DFT results

Task: estimate the DFT-r2SCAN result for interstitial Au in α-Al2O3 (space group R-3c) (net spin 0 μB at charge +1 and 1 μB at charge 0, in a metastable form at charge 0) (remark: one charge is never the lowest (negative U); it has rearranged away from the named sites; such values missed their lab check).
Answer: reorganization energy in charge state +1, from the optimized geometry of charge state 0 2.01 eV, SHR in charge state +1, from the geometry of charge state 0 57, ħω_eff, charge state q = +1, along the +1/0 configuration coordinate 30 meV, ħω_eff, charge state q = 0, along the +1/0 configuration coordinate 28 meV and 0 K emission peak width (FWHM) for capture of a VBM hole by the 0 charge state 0.64 eV

Q: What does DFT-r2SCAN give for Se on O's site in InGaZnO4 (space group P2/m) (with its cations ordered, on the O site with 1 Ga + 3 In neighbours at a mean 2.15 Å, net spin 1 μB at charge +3 and 0 μB at charge +2, in a metastable form at charge +2) (remark: it has rearranged away from the named sites; one charge is never the lowest (negative U); an unsure charge correction; one charge would lose its carrier to a band; from an extrapolated curve; such values missed their lab check)?
A: The reorganization energy in charge state +3, from the optimized geometry of charge state +2 is 0.83 eV.